Calculated properties

compound; space group; system; method; remark; defect formation energy [eV]
MoVS2Se2; P3m1; neutral vacant sulfur site (Va_S) (next to 3 Mo), 24-atom cell, chemical potentials of the pure elements; SevenNet-0 (machine-learned potential); doubtful: it includes the strain energy of another functional's geometry; 2.38
Ti2W3CN4; P3m1; neutral vacant titanium site (Va_Ti) (site 1 of 2), 40-atom cell, chemical potentials of the pure elements; optB88-vdW; doubtful: it includes the strain energy of another functional's geometry; 2.76
ordered Mg0.5Cd0.5S0.5Se0.5; P3m1; neutral sulfur-on-selenium antisite defect (S_Se), 36-atom cell, chemical potentials of the pure elements; revPBE; doubtful: it includes the strain energy of another functional's geometry; -0.31
ScAgGe; P31m; neutral interstitial silver (Ag_i), 27-atom cell, chemical potentials of the pure elements; PET-OMAD-S (machine-learned potential); -; 3.21